Calculated properties

rev-vdW-DF2 run on CHNH* dissociation into CH* + NH* on ScSi(010) with a mixed Sc/Si termination (c < a < b) (remark: not checked against measurements) finished: ΔE_rxn (species adsorbed separately) = -0.13 eV
r²SCAN+rVV10 run on bare rutile SnO2(110), F atom (bonded to Sn of the surface) of reacted MoF6 (split into F5Mo (on O and Sn) and F (on Sn)), coverage 0.78 per nm² (remark: other products may be lower) finished: F–Sn(surf) bond length = 1.93 Å, height along the surface normal, measured from the adsorbate-free slab's topmost heavy atom = 0.5 Å